Simulation summary

## InGaZnO₄ (amorphous, quench rate = 270 K/ps), Ga atom (bonded to 4 O; 3.78 Å from the defect) at an O vacancy holding one H (charge +1; as H on metal; the missing O was bonded to 2 In, 1 Ga and 1 Zn; nearest metals Ga at 1.8 Å, In at 2.2 Å, In at 2.3 Å, Zn at 2.4 Å and In at 3.6 Å)
r²SCAN results
remark: not checked against measurements; a learned potential made the glass; without the cell's charged background, about 0.2 eV higher per unit of positive charge; with the core hole its sign may differ
initial-state Ga 1s binding-energy shift (relative to its element's mean in the defect-free film): 0.00 eV
initial-state Ga 1s binding-energy shift (relative to the same atom without the defect): 0.08 eV